Computed values

At the DFT-r2SCAN level, a (101)-oriented surface of Ba$_2$AcAlO$_5$ in I4/mcm (remark: perhaps lowered by a distortion) shows a surface energy of 0.90 J/m2. At the DFT-r2SCAN level, a (011)-oriented surface of NaGdPd$_{14}$S$_{16}$ in C2 shows a surface energy of 0.83 J/m2. According to DFT-r2SCAN, a (110)-oriented surface of GeRuO$_4$ in Cmmm (remark: may be polar) has a surface energy of 1.63 J/m2. At the DFT-r2SCAN level, a (311)-oriented surface of Mg$_4$As$_2$Se in Fd$\bar{3}$m shows a surface energy of 0.65 J/m2.